DFT results

crystal & space group & case & functional & remark & result \\
\hline
CuNb2O6 & P-1 & (100) surface, 3.6 Å film & HSE06 & not the ground state & ionization potential (IP) 7.43 eV \\
Rh2ZnGe & Fm-3m, no. 225 & - & r2SCAN+SOC & - & mean density of states in a window of roughly ±0.4 eV centred on E_F 0.472 states/eV per atom \\
Ta9AsTe17 & Cm, no. 8 & - & r2SCAN+D3(BJ) & - & mean density of states in a window of roughly ±0.4 eV centred on E_F 0.371 states/eV per atom \\
FeIr5 (010) surface & Cm, no. 8 & d_slab = 4.1 Å & HSE06 & doubtful: it includes the strain energy of another functional's geometry & γ_surf 2.90 J m⁻² \\